First-principles data

Calculations on Ar_i at the 30° Shockley partial in Si (Fd-3m, #227) (Burgers vector 1/6⟨112⟩, line along ⟨110⟩, glide plane (111), core structure: glide set, with its core atoms paired along the line, one defect per 15.4 Å of line) with DFT (r2SCAN) yield an Ar nearest-neighbour distance at the dislocation core (q = 0) of 2.75 Å, a net atomic charge of Ar at the dislocation core from Löwdin population analysis, charge state 0 of 0.18 e, a lowest-energy site to core center distance (q = 0) of 0.1 Å and an excess Voronoi volume of its most stable site in the clean dislocation core, for charge state 0 of 3.2 %.